- Al₂SiO₅ with an amorphous structure, reaction Si-O + HCl → Si-Cl + H-O of one molecule with one Si-O bond, at one 1.61 Å bond picked as typical, with the attacked Si bonded to 4 O, and the leaving O to 2 Si at an angle of 144° to the bond: transition-state theory on r2SCAN+rVV10 (remark: not checked against measurements; a learned potential made the glass; other bonds change too; the search is unsure in glasses with a metal; rough, as the saddle's unstable mode wasn't resolved; includes a lasting rearrangement of the glass; no tunnelling or back reaction) log10 of the rate per bond in s⁻¹ (in equilibrium with the gas at 1 bar, 400 °C) -13.9, log10 of the rate per bond in s⁻¹ (in equilibrium with the gas at 1 bar, 900 °C) -5.8
- ZnSnO₃ with an amorphous structure, reaction Zn-O + H2 → Zn-H + H-O of one molecule with one Zn-O bond, at one 2.07 Å bond picked for a low transition state, with the attacked Zn bonded to 4 O, and the leaving O to 3 Zn and 1 Sn at angles of 97°, 111° and 125° to the bond: transition-state theory on r2SCAN+rVV10 (remark: not checked against measurements; a learned potential made the glass; other bonds change too; may be several orders of magnitude too high; the search is unsure in glasses with a metal; reducing the cations instead may be far more favourable; includes a lasting rearrangement of the glass; no tunnelling or back reaction) log10 of the rate per bond in s⁻¹ (in equilibrium with the gas at 1 bar, 25 °C) -7.3
- amorphous Si2N2O, reaction Si-N + CH3OH → Si-OCH3 + H-N of one molecule with one Si-N bond, at one 1.73 Å bond picked for a low transition state, with the attacked Si bonded to 1 O and 3 N, and the leaving N to 3 Si at angles of 93° and 156° to the bond: transition-state theory on r2SCAN+rVV10 (remark: not checked against measurements; a learned potential made the glass; other bonds change too; the attacked bond doesn't fully break; a higher saddle may lie on the way; no tunnelling or back reaction) log10 of the rate per bond in s⁻¹ (in equilibrium with the gas at 1 bar, 400 °C) -4.0, log10 of the rate per bond in s⁻¹ (in equilibrium with the gas at 1 bar, 900 °C) -0.9
- GeSe with an amorphous structure, reaction Ge-Se + CH3OH → Ge-OCH3 + H-Se of one molecule with one Ge-Se bond, at one 2.58 Å bond picked as typical, with the attacked Ge bonded to 2 Se and 1 Ge, and the leaving Se to 3 Ge at angles of 92° and 93° to the bond: transition-state theory on r2SCAN+rVV10 (remark: not checked against measurements; a learned potential made the glass; other bonds change too; may be several orders of magnitude too high; includes a lasting rearrangement of the glass; no tunnelling or back reaction) log10 of the rate per bond in s⁻¹ (in equilibrium with the gas at 1 bar, 25 °C) -28.5